HSE06+D3 gives La4Te2I3 in P-3m1, No. 164 a net magnetization of 0.00 μ_B/atom.
Boltzmann equation in PBEsol gives 3R-CuGaO2 (temperature: 300) an average phonon thermal conductivity at room temperature from Boltzmann transport with the PBEsol functional of 26.52 W/m·K, a PBEsol Boltzmann-transport lattice thermal conductivity κl along the lowest-κ direction at room temperature of 20.49 W/m·K, a ratio of κph in the most conductive direction to that in the least conductive (300 K, Boltzmann equation, PBEsol) of 1.88, a PBEsol-BTE average phonon linewidth normalized by frequency at room temperature of 1.90 % and a relative contribution of phonon coherences to the lattice thermal conductivity at room temperature (BTE, PBEsol) of 1.00 %.
r2SCAN predicts that the (-111) surface of Hf3SnO8 in P1 has a surface energy σ of 1.38 J m-2.
r2SCAN+rVV10 predicts that Ga4TeSe3 in P6_3mc, No. 186 (remark: without LO-TO splitting) has a highest-frequency Γ mode without LO–TO splitting of 303 1/cm.